{"formula": "α-cristobalite SiO2(101) surface with a single-silanol density of 4.9 nm⁻²", "case": "reaction O-MoCl4* + HCOOH → O-MoCl3(O2CH)* + HCl (co-reactant's ligand exchange; following O-H* + MoCl5 → O-MoCl4* + HCl; the grafted Mo is bonded to one O of the surface), slab model with a 1.63 nm² lateral cell", "xc": "r²SCAN+rVV10", "remark": "not checked against measurements; includes a rearrangement after desorption", "desorption energy of the gaseous product [eV]": 0.07}